Pb<sub>2</sub>B<sub>2</sub>O<sub>5</sub> (P1, no. 1) by r²SCAN => strongest infrared line wavenumber 1336 cm-1, IR intensity of the most intense mode 987 km/mol, ΣI_IR 8915 km/mol, maximum polar LO phonon wavenumber 1381 cm-1